unsupported 5-cation-layer (111) slab cleaved from ferroelectric o-ZrO<sub>2</sub> (Pca21), polar c axis, 1×2 supercell, 3 OH⁻ adsorbed on the positive surface and as many H⁺ on the negative surface per 92 Å² cell | r2SCAN+rVV10 (remark: not checked against measurements) | mean metal–OH distance for OH bonded to 2 metal atoms at the negative polar face 2.23 Å | mean net charge from Bader analysis of OH with 2 cation neighbours on the polarisation's negative face -0.72 e